monoclinic HfO₂ [No. 14], N interstitial (Nᵢ), net spin 0 μB at charge -1 and 1 μB at charge -2 / DD-r2SCAN (remark: a lower electronic state was found; one charge is never the lowest (negative U); such values missed their lab check) / ΔE_rel at q = -1, initial geometry q = -2 3.12 eV